Simulation summary

| crystal | space group | functional | remark | result | observed |
|---|---|---|---|---|---|
| calcium ferrite-type CaAl2O4 | - | DD-r²SCANH | - | lowest direct band-to-band transition energy minus band gap in DD-r2SCANH 0.00 eV | - |
| hexagonal Ca3InN3 | P63/m, hexagonal | DFT (r2SCAN) | without LO-TO splitting | highest optical phonon frequency at Γ 581 1/cm | - |
| La3GaSe6 | Cmc21 | DFT (r2SCAN) | - | r2SCAN phonon thermal conductivity in the a direction at room temperature from Boltzmann transport theory 1.96 W/m·K; b-axis lattice thermal conductivity at room temperature from the Boltzmann transport equation with r2SCAN 1.64 W/m·K; c-axis phonon thermal conductivity κph at room temperature (Boltzmann transport equation, r²SCAN meta-GGA) 2.16 W/m·K; phonon mean-free-path at a normalised accumulated thermal conductivity of 0.5 at room temperature (Peierls–Boltzmann equation, r²SCAN) 50.7 nm; r2SCAN-BTE orientationally averaged lattice thermal conductivity at room temperature in the isotopically pure limit 1.93 W/m·K; 4-phonon to total scattering rate ratio for heat-carrying modes (phonon BTE, r2SCAN, 300 K) 4.8 % | - |
| rhombohedral Hf3TiC4 | R-3m, rhombohedral | DFT (r2SCAN) | - | bulk modulus 246 GPa | - |
| monoclinic As2TeSe2 (100) | C2/m, monoclinic | r²SCAN+rVV10 | - | surface energy γ 0.21 J/m² | - |
| tetragonal MgZn3Se4 | I-42m, tetragonal | DFT (r2SCAN) | - | volume per atom 23.6 Å3/atom | - |
| tetragonal Ba3Fe2O6 (001) | I4/mmm, tetragonal | DFT (r2SCAN) | - | ionization potential (IP) 3.28 eV | - |
| orthorhombic RbPbAsO4 | Pnma, orthorhombic | r²SCAN+rVV10 | - | volume per atom 16.8 Å3/atom | - |
| trigonal Mg2Ga2Te5 (0001) | P-3m1, trigonal | DFT (r2SCAN) | - | surface energy γ 0.03 J/m² | - |
| Li8CaCd4 | I4/mmm | DFT (r2SCAN) | - | bulk modulus 26 GPa | - |
| monoclinic FeTiO3 | Cc, monoclinic | derived from Berry phases for the Born charges (r²SCAN+U) | - | max. principal BEC of Ti 6.16 e | - |
| rhombohedral Mg2NiZn3 | R-3m, rhombohedral | DFT (r2SCAN) | - | magnetization M 0.00 Bohr magnetons per atom | - |
| rhombohedral V3W3Si2 | R32, rhombohedral | DFT (r2SCAN) | - | magnetization M 0.00 Bohr magnetons per atom | - |
| monoclinic Mn6O11(OH) | Cc, monoclinic | DFT (r2SCAN) | - | volume per atom 9.3 Å3/atom | - |
| hexagonal Ti3Al | P63/mmc, hexagonal | r²SCAN, with independent particles | - | film extinction coefficient at 193 nm 1.76; thin-film refractive index (n) at λ = 193 nm 1.62 | - |
| La2O2(SO4) | C2/c | DFT (r2SCAN) | - | ρ_calc 5.45 g/cm^3; signed distance to the hull of all other phases (positive above) -122 meV/atom; cohesive energy 6.04 eV atom⁻¹ | density 5.56 g/cm³ (directly measured, not X-ray density) |